Q: What does PET-OMat-S (machine-learned potential) give for La5OsSe4 (space group I4/m)?
A: The minimum optical phonon frequency ω_min at the Γ point (imaginary modes negative) is 69.85 cm^-1.

Task: estimate the PBEsol+D3(BJ) result for triclinic AuCl₄Ga (space group P-1, No. 2).
Answer: effective mass of electrons 0.63 m_0

Q: What does DFT-PBEsol give for rhombohedral CdHgSTe (space group R3m, No. 160)?
A: The bulk modulus is 48 GPa.

Q: What does DFT-PBEsol give for B2 AlIr (space group Pm-3m, No. 221) (under uniaxial strain of -0.75% in the [001] direction) (remark: doubtful: the average over energy may be far from the value at the Fermi level itself, and can even change the other way)?
A: The density of states within about 0.2 eV of the Fermi energy is 0.332 states/eV per atom.